Ir, substitutional vanadium dopant | RPBE (remark: the same calculation in PBEsol missed its lab check) | diagonal component of the isotropic elastic dipole tensor, P_11 = P_22 = P_33 (positive for lattice expansion): -2.9 eV
bare Cu(111), surface Cu atom (bonded to 9 Cu, and to I of the adsorbate; level with the adsorbate-free surface's top heavy atom; one of 2 alike) beside intact adsorbed EtI, coverage 1.14 per nm² | r²SCAN on r²SCAN+rVV10 geometries | Bader atomic charge q(Cu) in the electronic ground state: 0.03 e | q_Bader(Cu) with the core hole (hole charge included): 0.53 e | spread of initial-state Cu 2p3/2 binding-energy shifts over like sites (maximum minus minimum): 0.06 eV
H-covered Ge(001)-2×1, strained by +1.5% in its plane, reaction H* + H* → H2(g) (recombinative desorption) at the two atoms of one dimer (Ge-H and Ge-H), 2.64 nm² cell | RPBE//r²SCAN+rVV10 (remark: r2SCAN+rVV10 missed its lab check on barriers) | E_act: 1.86 eV | reverse reaction barrier relative to the adsorbed product state: 0.97 eV
monoclinic ZnGaInO₄ (No. 10), Oᵢ, Ga and Zn ordered in rows, charge -1, spin 1/2, about Cs symmetry, nucleus: In with 6 O at 2.12 to 2.24 Å, 5.96 Å from the atom with the most spin, mean of 2 alike | r²SCAN on HSE06 geometries (remark: this charge is never the stable one; the state is in doubt; the isotropic part lacks core polarization) | Fermi contact hyperfine parameter a of ¹¹⁵In: -8.86 MHz | ¹¹⁵In dipolar hyperfine coupling T (A∥ = A_iso + 2T): 1.14 MHz
amorphous Al₂O₃ film surface with an areal OH density of 7.2/nm², reaction O-[C4H12NSi]* + HfCl4 → O-HfCl3* + [C4H12NSi]Cl at a full inhibitor layer of bis(dimethylamino)dimethylsilane (bound by SiMe2(NMe2)2 + H* → SiC4H12N* + C2H7N; 1.8 per nm²), 1.11 nm² supercell | optB88-vdW//r²SCAN+rVV10 (remark: not checked against measurements; an unconfirmed saddle; one patch of a glass that a learned potential made; the slab has a lower form) | E_TS − E(separated reactants): 0.65 eV | ΔE‡ (from the adsorbed state): 1.91 eV
bare CoSi2(111), ending in a Si-Co-Si trilayer, O atom (bonded to O, and to Si and Co of the surface; one of 2 alike) of intact adsorbed O3, coverage 0.91 per nm² | RPBE ΔSCF on r²SCAN+rVV10 geometries (remark: its lab check passed, but had no case like this; at best metastable, as a reacted form is lower) | O 1s core-level binding energy (CLBE, Fermi-level reference, aligned to one measured peak): 531.76 eV
dried amorphous SiO2, with strained, exposed Si and 1.4 free OH per nm², reaction O-H* + SiMe3(NMe2) → O-SiMe3* + HNMe2 (first ligand exchange), 1.45 nm² cell | r²SCAN+rVV10 (remark: not checked against measurements; a more strongly bound state lies off this path; one patch of a glass that a learned potential made) | adsorption energy of the reactant before it reacts (negative values mean binding): -1.01 eV
gas-phase reaction HfCpCl3 + SiH(NH2)3 → HfHCpCl2 + SiCl(NH2)3, second reactant: a molecular model of a hydride on nitride; surface modeled: silicon nitride | r²SCAN-D4//ωB97X-D3(BJ) (remark: not checked against measurements) | ΔH of reaction at 298 K: 76.5 kJ mol⁻¹
rock salt-type AlN:Sc (50% of cations), fully relaxed, single Al₂₄Sc₂₄N₄₈ SQS | r2SCAN (remark: the same calculation in r2SCAN+rVV10 missed its lab check) | energy relative to the wurtzite phase: 56.6 meV per formula unit
Ni(NO)_ads → Ni_ads + NO_ads on nickel (111) | rev-vdW-DF2 (remark: this method missed its lab check; a ligand is bound by another atom than usual) | transition-state energy relative to the adsorbed reactant: 0.19 eV
Xe–Os pair (neutral atoms, isolated), lowest-lying electronic state obtained | scalar-relativistic r²SCAN | E(HOMO) at a distance of 0.4 Å: -3.54 eV | E(HOMO) at a distance of 0.45 Å: -6.15 eV | E(HOMO) at a distance of 0.5 Å: -6.30 eV | E(HOMO) at a distance of 0.6 Å: -2.53 eV | E(HOMO) at a distance of 0.7 Å: -3.87 eV | E(HOMO) at a distance of 0.8 Å: -4.59 eV
AlMe2Cl adsorbed on W(110), with half a layer of O in threefold hollows (2×1), not dissociated, surface concentration 0.88E14 cm-2 | rev-vdW-DF2 (remark: not checked against measurements; counts from the monomer, though the vapour can be largely dimers; at best metastable, as a reacted form is lower in r2SCAN+rVV10) | adsorption energy (negative if bound): -1.66 eV